Calculated properties

| Compound | Symmetry | Case | Method | Remark | Result | experiment |
|---|---|---|---|---|---|---|
| In | - | (001)-cut slab, thickness: approx. 13 Å | GGA-PBE | doubtful | density of electronic states g(E) within roughly 0.2 eV on either side of the Fermi level 0.377 states/eV per atom | - |
| rhombohedral Bi2Se3 | R-3m, rhombohedral | substitutional P impurity at the Se site (P_{Se}) (3-fold site), doped with 4.76% phosphorus | PBE+D3(BJ) | doubtful: the moment doesn't fit the electron count, so bands are partly filled on this k-mesh | net spin magnetization integrated over the cell 0.542 Bohr magnetons; maximum local spin moment 0.073 Bohr magnetons | - |
| Ge4Bi3SbTe10 | Pm, monoclinic | - | r²SCAN | doubtful: the k-mesh, or the interpolation on it, may be too coarse | Ge2Sb2Te5–Ge2Bi2Te5 mixing energy (Cm endmembers as reference) 2.288 meV atom⁻¹ | - |
| MgZn4S5 | I-4, tetragonal | (100) face, d_slab = 12.8 Å | PBE0@PBE | - | calculated lowest direct bandgap 3.503 eV | - |
| cubic ZnS | - | substitutional Ag impurity at the Zn site (Ag_{Zn}), doped with 6.25% silver | DFT-LDA | - | calculated largest gap near EF 1.921 eV; calculated energy separation between the highest filled and lowest empty states 0.000 eV | undoped ZnS (zincblende, F-43m): band gap = 3.7 eV (300 K) |
| Sc3In2N5 | R-3m, rhombohedral | neutral N vacancy defect (v_{N}) (site 3 of 3), supercell size: 30 atoms, reference: pure elements | GGA-PBEsol | doubtful: it includes the strain energy of another functional's geometry | E_f 4.57 eV | - |
| Ti4GeSi7 | C2, monoclinic | substitutional Al impurity at the Si site (Al_{Si}) (site 4 of 5), doped with 14.3% aluminum | GGA-PBEsol | - | density of electronic states g(E) within roughly 0.4 eV on either side of the Fermi level 0.442 states/eV per atom | - |
| rock-salt LiH | - | (110) face, d_slab = 9.8 Å | rSCAN | - | CBM depth below vacuum 1.09 eV | - |